According to rVV10, WV3S8 (P-6m2) has an electronic DOS in a window of about ±0.4 eV centered on the Fermi energy of 0.349 states/eV per atom, a spin polarization around the Fermi energy of -36.23 %, an arithmetic mean of the Voigt and Reuss shear moduli of 29.35 GPa, a polycrystalline Young's modulus (Hill) of 74.37 GPa, a C11 of 182.9 GPa and a C12 of 52.47 GPa.